First-principles data

DFT (r2SCAN) run on palladium diarsenide [C2/c] finished: high-frequency dielectric constant ε∞ = 22.64